Simulation summary

SrMg$_2$Hf$_2$O$_7$ in I4/mmm
functional: r2SCAN
B/G: 1.69
longitudinal sound velocity: 6.58 km s⁻¹
speed of sound (transverse waves): 3.79 km s⁻¹
Debye sound velocity v$_D$: 4.21 km s⁻¹
Θ$_D$: 541 K
minimum lattice thermal conductivity: 1.5 W m-1 K-1

Fe5CoGa2 in Pbam
functional: r2SCAN
remark: metallic, and in good metals electrons carry most of the heat
B/G: 2.32
longitudinal sound velocity: 5.60 km s⁻¹
speed of sound (transverse waves): 2.93 km s⁻¹
Debye sound velocity v$_D$: 3.28 km s⁻¹
Θ$_D$: 425 K
minimum lattice thermal conductivity: 1.2 W m-1 K-1

MgRh$_6$Ir in Fm-3m
functional: r2SCAN
remark: metallic, and in good metals electrons carry most of the heat
B/G: 1.79
longitudinal sound velocity: 5.99 km s⁻¹
speed of sound (transverse waves): 3.39 km s⁻¹
Debye sound velocity v$_D$: 3.77 km s⁻¹
Θ$_D$: 467 K
minimum lattice thermal conductivity: 1.2 W m-1 K-1

Ba$_6$MgPd in Amm2
functional: r2SCAN
remark: metallic, and in good metals electrons carry most of the heat
B/G: 2.05
longitudinal sound velocity: 2.14 km s⁻¹
speed of sound (transverse waves): 1.16 km s⁻¹
Debye sound velocity v$_D$: 1.30 km s⁻¹
Θ$_D$: 103 K
minimum lattice thermal conductivity: 0.18 W m-1 K-1